- α-cristobalite SiO2(101) slab with 4.9 single Si–OH groups per square nanometer of surface, reaction O-WF5* + H2Se → O-WF4(SeH)* + HF (co-reactant's ligand exchange; following O-H* + WF6 → O-WF5* + HF; the grafted W is bonded to one O of the surface), 1.63 nm² surface cell: transition-state theory on HSE06-D3(BJ)//r2SCAN+rVV10 (remark: r2SCAN+rVV10 missed its lab check on barriers; a higher saddle may lie on the way) log10 of the rate of crossing the barrier in s⁻¹ (from the gas at 1 Torr, per free site, 100 °C) -8.0, log10 of the rate of crossing the barrier in s⁻¹ (from the gas at 1 Torr, per free site, 200 °C) -6.3, log10 of the rate of crossing the barrier in s⁻¹ (from the gas at 1 Torr, per free site, 300 °C) -5.3, log10 of the rate of crossing the barrier in s⁻¹ (from the gas at 1 Torr, per free site, 400 °C) -4.5, log10 of the rate constant of crossing the barrier in s⁻¹ (from the adsorbed state, 100 °C) -3.6, log10 of the rate constant of crossing the barrier in s⁻¹ (from the adsorbed state, 200 °C) -0.9
- bare RuO2(110), etch step CH3F(g) → CH3 (on 1 Ru) + F (on 1 Ru) (CH3F breaking its C-F bond), 1.18 nm² cell: transition-state theory on RPBE//r2SCAN+rVV10 (remark: not checked against measurements; its electronic state is in doubt; r2SCAN+rVV10's magnetism here may be an artefact) log10 of the rate of crossing the barrier in s⁻¹ (from the gas at 1 Torr, per free site, 250 °C) -9.6, log10 of the rate of crossing the barrier in s⁻¹ (from the gas at 1 Torr, per free site, 600 °C) -4.4
- clean Ge(111) 2×2 surface with Ge adatoms, reaction SiH3Cl(g) → SiH2Cl* + H* (dissociative adsorption; SiH2Cl goes to the Ge rest atom and H to the Ge adatom) at an adatom and the nearest rest atom (bare Ge and bare Ge), surface cell area 1.66 nm²: transition-state theory on HSE06-D3(BJ)//r2SCAN+rVV10 (remark: r2SCAN+rVV10 missed its lab check on barriers) log10 of the rate of crossing the barrier in s⁻¹ (from the gas at 1 Torr, per free site, 300 °C) -0.7, log10 of the rate of crossing the barrier in s⁻¹ (from the gas at 1 Torr, per free site, 400 °C) -0.4, log10 of the rate of crossing the barrier in s⁻¹ (from the gas at 1 Torr, per free site, 500 °C) -0.1, log10 of the rate constant of crossing the barrier in s⁻¹ (from the adsorbed state, 300 °C) 5.3, log10 of the rate constant of crossing the barrier in s⁻¹ (from the adsorbed state, 400 °C) 6.1, log10 of the rate constant of crossing the barrier in s⁻¹ (from the adsorbed state, 500 °C) 6.7
- bare anatase TiO2(001), etch step *TiF3 + HF(g) → *TiF3-F + H (on 1 OH) (HF splitting its H-F bond; once the site has reacted with 3 HF), surface unit cell of 1.28 nm²: transition-state theory on HSE06-D3(BJ)//r2SCAN+rVV10 (remark: not checked against measurements; the surface is metastable, as it has a lower form) log10 of the rate of crossing the barrier in s⁻¹ (from the gas at 1 Torr, per free site, 600 °C) 4.0, log10 of the rate constant of crossing the barrier in s⁻¹ (from the adsorbed state, 25 °C) 8.3, log10 of the rate constant of crossing the barrier in s⁻¹ (from the adsorbed state, 250 °C) 10.1, log10 of the rate constant of crossing the barrier in s⁻¹ (from the adsorbed state, 600 °C) 11.1
- GaAs(110) surface without adsorbates, reaction NH2N(CH3)2(g) → NH2* + N(CH3)2* (dissociative adsorption; NH2 goes to the As atom and N(CH3)2 to the Ga atom) at two bonded surface atoms (bare Ga and bare As), surface cell area 1.35 nm²: transition-state theory on rev-vdW-DF2//r2SCAN+rVV10 (remark: r2SCAN+rVV10 missed its lab check on barriers; a spin crossing wasn't calculated) log10 of the rate of crossing the barrier in s⁻¹ (from the gas at 1 Torr, per free site, 400 °C) 0.0, log10 of the rate of crossing the barrier in s⁻¹ (from the gas at 1 Torr, per free site, 550 °C) 0.3, log10 of the rate of crossing the barrier in s⁻¹ (from the gas at 1 Torr, per free site, 700 °C) 0.5, log10 of the rate constant of crossing the barrier in s⁻¹ (from the adsorbed state, 400 °C) 4.0, log10 of the rate constant of crossing the barrier in s⁻¹ (from the adsorbed state, 550 °C) 5.7, log10 of the rate constant of crossing the barrier in s⁻¹ (from the adsorbed state, 700 °C) 7.0
- InN(10-10) surface without adsorbates, reaction GeH4(g) → GeH3* + H* (dissociative adsorption; GeH3 goes to the N atom and H to the In atom) at two top atoms that face each other across a trough (bare In and bare N), surface cell area 1.61 nm²: transition-state theory on r2SCAN+rVV10 (remark: this method missed its lab check on barriers) log10 of the rate of crossing the barrier in s⁻¹ (from the gas at 1 Torr, per free site, 400 °C) 4.3, log10 of the rate of crossing the barrier in s⁻¹ (from the gas at 1 Torr, per free site, 550 °C) 4.0, log10 of the rate of crossing the barrier in s⁻¹ (from the gas at 1 Torr, per free site, 700 °C) 3.8, log10 of the rate constant of crossing the barrier in s⁻¹ (from the adsorbed state, 400 °C) 10.5, log10 of the rate constant of crossing the barrier in s⁻¹ (from the adsorbed state, 550 °C) 10.7, log10 of the rate constant of crossing the barrier in s⁻¹ (from the adsorbed state, 700 °C) 10.8
- (0001)-oriented 4H-SiC in which every outermost silicon atom carries one hydrogen atom, etch step (*C)3Si• + COF2(g) → (*C)3SiF + COF(g) (the dangling bond taking F from COF2), 0.98 nm² supercell: transition-state theory on rev-vdW-DF2//r2SCAN+rVV10 (remark: r2SCAN+rVV10 missed its lab check on barriers; on the hexagonally stacked one of this polytype's two terraces; semilocal DFT tends to lower or remove radicals' barriers) log10 of the rate of crossing the barrier in s⁻¹ (from the gas at 1 Torr, per free site, 25 °C) -6.6, log10 of the rate of crossing the barrier in s⁻¹ (from the gas at 1 Torr, per free site, 250 °C) -2.5, log10 of the rate of crossing the barrier in s⁻¹ (from the gas at 1 Torr, per free site, 600 °C) 0.0, log10 of the rate constant of crossing the barrier in s⁻¹ (from the adsorbed state, 25 °C) 1.8, log10 of the rate constant of crossing the barrier in s⁻¹ (from the adsorbed state, 250 °C) 6.5
- TiN(111), with a full layer of NH in the places of the next N, reaction N-H* + TiBr4 → N-TiBr3* + HBr (first ligand exchange), surface cell area 0.93 nm²: transition-state theory on rev-vdW-DF2//r2SCAN+rVV10 (remark: r2SCAN+rVV10 missed its lab check on barriers; a higher saddle may lie on the way; a lower path may exist) log10 of the rate of crossing the barrier in s⁻¹ (from the gas at 1 Torr, per free site, 200 °C) -0.7, log10 of the rate of crossing the barrier in s⁻¹ (from the gas at 1 Torr, per free site, 300 °C) -0.5, log10 of the rate of crossing the barrier in s⁻¹ (from the gas at 1 Torr, per free site, 400 °C) -0.3, log10 of the rate constant of crossing the barrier in s⁻¹ (from the adsorbed state, 100 °C) -1.6, log10 of the rate constant of crossing the barrier in s⁻¹ (from the adsorbed state, 200 °C) 1.3, log10 of the rate constant of crossing the barrier in s⁻¹ (from the adsorbed state, 300 °C) 3.1
- Si(110) with a single hydrogen atom chemisorbed on each first-layer silicon atom, etch step (*Si)(*SiH)2Si(NH2) + HCl(g) → (*Si)(*SiH)SiCl(NH2) + *SiH2 (HCl breaking the Si-Si chain bond), 1.25 nm² supercell: transition-state theory on HSE06-D3(BJ)//r2SCAN+rVV10 with a ωB97M-V cluster correction (remark: r2SCAN+rVV10 missed its lab check on barriers) log10 of the rate of crossing the barrier in s⁻¹ (from the gas at 1 Torr, per free site, 25 °C) -20.9, log10 of the rate of crossing the barrier in s⁻¹ (from the gas at 1 Torr, per free site, 250 °C) -10.7, log10 of the rate of crossing the barrier in s⁻¹ (from the gas at 1 Torr, per free site, 600 °C) -5.3, log10 of the rate constant of crossing the barrier in s⁻¹ (from the adsorbed state, 25 °C) -15.5, log10 of the rate constant of crossing the barrier in s⁻¹ (from the adsorbed state, 250 °C) -3.3, log10 of the rate constant of crossing the barrier in s⁻¹ (from the adsorbed state, 600 °C) 3.2
- hydroxylated rutile SnO2(110) with 4.7 on-top OH and 4.7 bridging OH per square nanometre, reaction O-H* + InMe3 → O-InMe2* + CH4 (first ligand exchange), surface cell area 1.29 nm²: transition-state theory on HSE06-D3(BJ)//r2SCAN+rVV10 (remark: r2SCAN+rVV10 missed its lab check on barriers; other bonds change too; sensitive to the slab's thickness) log10 of the rate of crossing the barrier in s⁻¹ (from the gas at 1 Torr, per free site, 400 °C) 4.1, log10 of the rate constant of crossing the barrier in s⁻¹ (from the adsorbed state, 100 °C) 8.8, log10 of the rate constant of crossing the barrier in s⁻¹ (from the adsorbed state, 200 °C) 9.3, log10 of the rate constant of crossing the barrier in s⁻¹ (from the adsorbed state, 300 °C) 9.6, log10 of the rate constant of crossing the barrier in s⁻¹ (from the adsorbed state, 400 °C) 9.8
- α-AlF3(01-12) at its fivefold site, ligand transfer F* + SiCl4 → Cl* + SiFCl3, which hands Cl to a top Al atom (originally bonded to 5 F; already with 1 Cl in place of as many F), 1.92 nm² cell: transition-state theory on r2SCAN+rVV10 (remark: this method missed its lab check on barriers; other bonds change too; the barrier may be largely the molecule's release from another site) log10 of the rate of crossing the barrier in s⁻¹ (from the gas at 1 Torr, per free site, 150 °C) 1.9, log10 of the rate of crossing the barrier in s⁻¹ (from the gas at 1 Torr, per free site, 250 °C) 1.6, log10 of the rate of crossing the barrier in s⁻¹ (from the gas at 1 Torr, per free site, 350 °C) 1.4, log10 of the rate constant of crossing the barrier in s⁻¹ (from the adsorbed state, 150 °C) 5.9, log10 of the rate constant of crossing the barrier in s⁻¹ (from the adsorbed state, 250 °C) 7.0, log10 of the rate constant of crossing the barrier in s⁻¹ (from the adsorbed state, 350 °C) 7.8
- H-covered AlN(0001) surface with (2×2) periodicity and N adatoms, reaction CH3(g) + H* → CH4(g) (abstraction by a radical) at a surface N adatom, surface cell area 1.00 nm²: transition-state theory on ωB97M-V//r2SCAN+rVV10 (remark: r2SCAN+rVV10 missed its lab check on barriers; a higher saddle may lie on the way; the barrier may be largely the molecule's release from another site) log10 of the rate of crossing the barrier in s⁻¹ (from the gas at 1 Torr, per free site, 1100 °C) 1.6, log10 of the rate of crossing the barrier in s⁻¹ (from the gas at 1 Torr, per free site, 1350 °C) 2.1, log10 of the rate of crossing the barrier in s⁻¹ (from the gas at 1 Torr, per free site, 1600 °C) 2.4
- hydroxylated wz-ZnO(0001) with 5.6 bridging OH per nm², reaction O-In(acac)2* + H2O → O-In(OH)(acac)* + Hacac (co-reactant's ligand exchange; following O-H* + In(acac)3 → O-In(acac)2* + Hacac; the grafted In is bonded to one O and one OH of the surface), surface cell area 1.08 nm²: transition-state theory on RPBE//r2SCAN+rVV10 (remark: r2SCAN+rVV10 missed its lab check on barriers; a lower path may exist; the polar slab has an unscreened field; this method's largest rise lies between other states) log10 of the rate of crossing the barrier in s⁻¹ (from the gas at 1 Torr, per free site, 200 °C) -1.2, log10 of the rate of crossing the barrier in s⁻¹ (from the gas at 1 Torr, per free site, 300 °C) -0.7, log10 of the rate of crossing the barrier in s⁻¹ (from the gas at 1 Torr, per free site, 400 °C) -0.3, log10 of the rate constant of crossing the barrier in s⁻¹ (from an intermediate, 100 °C) 4.8, log10 of the rate constant of crossing the barrier in s⁻¹ (from an intermediate, 200 °C) 6.6, log10 of the rate constant of crossing the barrier in s⁻¹ (from an intermediate, 300 °C) 7.8
- bare monoclinic HfO2(001), etch step SF6(g) → 2 F (each on 2 Hf) + SF4 (on 1 O), with the surface's O-Hf formed, and Hf-O parted (SF6 breaking its S-F bond), 1.06 nm² cell: transition-state theory on RPBE//r2SCAN+rVV10 (remark: not checked against measurements; the surface is metastable, as it has a lower form) log10 of the rate of crossing the barrier in s⁻¹ (from the gas at 1 Torr, per free site, 25 °C) -18.1, log10 of the rate of crossing the barrier in s⁻¹ (from the gas at 1 Torr, per free site, 250 °C) -8.8, log10 of the rate of crossing the barrier in s⁻¹ (from the gas at 1 Torr, per free site, 600 °C) -3.6
- β-Si3N4(0001) with 6.0 NH2 and 6.0 NH per nm², reaction N-TaCl4* + N2H4 → N-TaCl3(NHNH2)* + HCl (co-reactant's ligand exchange; following N-H* + TaCl5 → N-TaCl4* + HCl; the grafted Ta is bonded to one N of the surface; one surface proton has also moved), 1.50 nm² cell: transition-state theory on HSE06-D3(BJ)//r2SCAN+rVV10 (remark: r2SCAN+rVV10 missed its lab check on barriers; a higher saddle may lie on the way; other bonds change too; the products lie above the transition state) log10 of the rate of crossing the barrier in s⁻¹ (from the gas at 1 Torr, per free site, 200 °C) -4.2, log10 of the rate of crossing the barrier in s⁻¹ (from the gas at 1 Torr, per free site, 300 °C) -3.4, log10 of the rate of crossing the barrier in s⁻¹ (from the gas at 1 Torr, per free site, 400 °C) -2.9, log10 of the rate constant of crossing the barrier in s⁻¹ (from the adsorbed state, 100 °C) -5.4, log10 of the rate constant of crossing the barrier in s⁻¹ (from the adsorbed state, 200 °C) -1.9, log10 of the rate constant of crossing the barrier in s⁻¹ (from the adsorbed state, 300 °C) 0.4
- diamond(100)-(2×1), with one H on each dimer atom, etch step (*C)2(*CH)CH + HF(g) → (*C)(*CH)CHF + *CH (HF breaking the C-C back bond), 1.01 nm² cell: transition-state theory on HSE06-D3(BJ)//r2SCAN+rVV10 with a CCSD(T) cluster correction (remark: r2SCAN+rVV10 missed its lab check on barriers) log10 of the rate of crossing the barrier in s⁻¹ (from the gas at 1 Torr, per free site, 25 °C) -79.2, log10 of the rate of crossing the barrier in s⁻¹ (from the gas at 1 Torr, per free site, 250 °C) -44.0, log10 of the rate of crossing the barrier in s⁻¹ (from the gas at 1 Torr, per free site, 600 °C) -25.3
- clean (001)-oriented slab of monoclinic WO3, etch step *W + *OH + HF(g) → *W-F + H2O(g) (HF turning OH into H2O; once the site has reacted with 1 HF), surface unit cell of 1.08 nm²: transition-state theory on HSE06-D3(BJ)//r2SCAN+rVV10 (remark: not checked against measurements; the barrier may be largely the molecule's release from another site; the products lie above the transition state) log10 of the rate of crossing the barrier in s⁻¹ (from the gas at 1 Torr, per free site, 600 °C) 4.6
- GaSb(110) surface without adsorbates, reaction As(CH3)3(g) → As(CH3)2* + CH3* (dissociative adsorption; As(CH3)2 goes to the Sb atom and CH3 to the Ga atom) at two bonded surface atoms (bare Ga and bare Sb), surface cell area 1.58 nm²: transition-state theory on rev-vdW-DF2//r2SCAN+rVV10 (remark: r2SCAN+rVV10 missed its lab check on barriers; a lower path may exist; one fragment hasn't reached its own site) log10 of the rate of crossing the barrier in s⁻¹ (from the gas at 1 Torr, per free site, 400 °C) -8.3, log10 of the rate of crossing the barrier in s⁻¹ (from the gas at 1 Torr, per free site, 550 °C) -6.5, log10 of the rate of crossing the barrier in s⁻¹ (from the gas at 1 Torr, per free site, 700 °C) -5.3, log10 of the rate constant of crossing the barrier in s⁻¹ (from the adsorbed state, 400 °C) -2.2, log10 of the rate constant of crossing the barrier in s⁻¹ (from the adsorbed state, 550 °C) 0.5, log10 of the rate constant of crossing the barrier in s⁻¹ (from the adsorbed state, 700 °C) 2.4
- clean Au(111) surface, etch step CH3Cl(g) → CH3 (on 1 Au) + Cl (on 3 Au) (CH3Cl breaking its C-Cl bond), surface unit cell of 1.16 nm²: transition-state theory on RPBE//r2SCAN+rVV10 (remark: not checked against measurements) log10 of the rate of crossing the barrier in s⁻¹ (from the gas at 1 Torr, per free site, 25 °C) -31.9, log10 of the rate of crossing the barrier in s⁻¹ (from the gas at 1 Torr, per free site, 250 °C) -17.0, log10 of the rate of crossing the barrier in s⁻¹ (from the gas at 1 Torr, per free site, 600 °C) -8.8
- amorphous-state HfF4, ligand transfer F* + BBr3 → Br* + BFBr2, which hands Br to a top Hf atom (originally bonded to 6 F), surface unit cell of 1.39 nm²: transition-state theory on ωB97M-V//r2SCAN+rVV10 (remark: r2SCAN+rVV10 missed its lab check on barriers; one site of one small amorphous model) log10 of the rate of crossing the barrier in s⁻¹ (from the gas at 1 Torr, per free site, 150 °C) 3.8, log10 of the rate of crossing the barrier in s⁻¹ (from the gas at 1 Torr, per free site, 250 °C) 3.1, log10 of the rate of crossing the barrier in s⁻¹ (from the gas at 1 Torr, per free site, 350 °C) 2.7
- bare Si0.5Ge0.5(100) with buckled dimers (p(2×2)), etch step SF6(g) → 2 F (each on 1 Si) + SF4 (on 1 Ge), where the SF4 is held only through its F, with no bond from its S to the surface (SF6 breaking its S-F bond), 1.22 nm² supercell: transition-state theory on HSE06-D3(BJ)//r2SCAN+rVV10 (remark: not checked against measurements; one random arrangement of the alloy) log10 of the rate of crossing the barrier in s⁻¹ (from the gas at 1 Torr, per free site, 25 °C) -5.0, log10 of the rate of crossing the barrier in s⁻¹ (from the gas at 1 Torr, per free site, 250 °C) -1.5, log10 of the rate of crossing the barrier in s⁻¹ (from the gas at 1 Torr, per free site, 600 °C) 0.6, log10 of the rate constant of crossing the barrier in s⁻¹ (from the adsorbed state, 25 °C) 1.2, log10 of the rate constant of crossing the barrier in s⁻¹ (from the adsorbed state, 250 °C) 6.3, log10 of the rate constant of crossing the barrier in s⁻¹ (from the adsorbed state, 600 °C) 9.0
- hydroxyl-terminated α-Al2O3(0001), 15.3 bridging OH per nm², reaction O-Al(OiPr)2* + H2O → O-Al(OH)(OiPr)* + iPrOH (co-reactant's ligand exchange; following O-H* + Al(OiPr)3 → O-Al(OiPr)2* + iPrOH; the grafted Al is bonded to one O and two OH of the surface), surface cell area 1.37 nm²: transition-state theory on rev-vdW-DF2//r2SCAN+rVV10 (remark: r2SCAN+rVV10 missed its lab check on barriers; the products lie above the transition state) log10 of the rate of crossing the barrier in s⁻¹ (from the gas at 1 Torr, per free site, 200 °C) 4.7, log10 of the rate of crossing the barrier in s⁻¹ (from the gas at 1 Torr, per free site, 300 °C) 4.2, log10 of the rate of crossing the barrier in s⁻¹ (from the gas at 1 Torr, per free site, 400 °C) 3.8, log10 of the rate constant of crossing the barrier in s⁻¹ (from the adsorbed state, 100 °C) 8.9, log10 of the rate constant of crossing the barrier in s⁻¹ (from the adsorbed state, 200 °C) 9.7, log10 of the rate constant of crossing the barrier in s⁻¹ (from the adsorbed state, 300 °C) 10.3
- β-ZrF4 (100) facet, ligand transfer F* + SiCl3(CH3) → Cl* + SiFCl2(CH3), which hands Cl to a top Zr atom (originally bonded to 6 F), surface unit cell of 1.54 nm²: transition-state theory on RPBE//r2SCAN+rVV10 (remark: r2SCAN+rVV10 missed its lab check on barriers) log10 of the rate of crossing the barrier in s⁻¹ (from the gas at 1 Torr, per free site, 150 °C) -17.6, log10 of the rate of crossing the barrier in s⁻¹ (from the gas at 1 Torr, per free site, 250 °C) -14.3, log10 of the rate of crossing the barrier in s⁻¹ (from the gas at 1 Torr, per free site, 350 °C) -12.0
- clean GaN(10-10), reaction SiH2Cl2(g) → SiH2Cl* + Cl* (dissociative adsorption; SiH2Cl goes to the Ga atom and Cl to the N atom) at two top atoms that face each other across a trough (bare Ga and bare N), 1.32 nm² cell: transition-state theory on HSE06-D3(BJ)//r2SCAN+rVV10 (remark: r2SCAN+rVV10 missed its lab check on barriers; a lower path may exist) log10 of the rate of crossing the barrier in s⁻¹ (from the gas at 1 Torr, per free site, 700 °C) -9.1, log10 of the rate of crossing the barrier in s⁻¹ (from the gas at 1 Torr, per free site, 900 °C) -7.2, log10 of the rate of crossing the barrier in s⁻¹ (from the gas at 1 Torr, per free site, 1100 °C) -5.8, log10 of the rate constant of crossing the barrier in s⁻¹ (from the adsorbed state, 700 °C) -2.2, log10 of the rate constant of crossing the barrier in s⁻¹ (from the adsorbed state, 900 °C) 0.2, log10 of the rate constant of crossing the barrier in s⁻¹ (from the adsorbed state, 1100 °C) 2.0